Calculated properties

[transition-state theory on HSE06-D3(BJ)//r2SCAN+rVV10 (no better than guessing on published processes)] bare Si(100), with buckled dimers (p(2×2)) versus dried amorphous SiO2, with strained, exposed Si and 1.4 free OH per nm², initial uptake of SiH3Cl with no inhibitor, precursor pressure at the surface 10 Pa (remark: r2SCAN+rVV10 missed its lab check on sticking probabilities; first steps on ideal surfaces, not a film's selectivity; one patch of a glass that a learned potential made; the limits are for a further step that takes 1 s or no time; the slab has a lower form; this approach missed its lab check on selectivity): log10[r_uptake(bare Si)/r_uptake(dried SiO2)] at 400 °C (lower bound) = 2.0, log10[r_uptake(bare Si)/r_uptake(dried SiO2)] at 500 °C (lower bound) = 1.7, log10[r_uptake(bare Si)/r_uptake(dried SiO2)] at 600 °C (lower bound) = 1.0, log10 relative uptake rate on bare Si vs. dried SiO2 at 400 °C (upper limit) = 4.1, log10 relative uptake rate on bare Si vs. dried SiO2 at 500 °C (upper limit) = 3.6, log10 relative uptake rate on bare Si vs. dried SiO2 at 600 °C (upper limit) = 2.7